DFT results

When the reaction Hf(dmae)2* + 2 F* → Hf vacancy + HfF2(dmae)2(g) (dmae = 2-dimethylaminoethoxide) at a top Hf atom (originally bonded to 6 F; already out on the surface, 6.3 Å from its lattice site) on fluorinated monoclinic HfO2(-111), with 18.3 F per nm² (in a rebuilt form of the surface, 1.31 nm² cell) is calculated with ωB97M-V//r2SCAN+rVV10 (remark: not checked against measurements; includes a rearrangement of the surface; the last uptake includes an O atom's return to its site; the surface has many rebuilt forms, and lower ones may exist; the surface is metastable, as it has a lower form), the desorption energy of the etch product is 3.97 eV.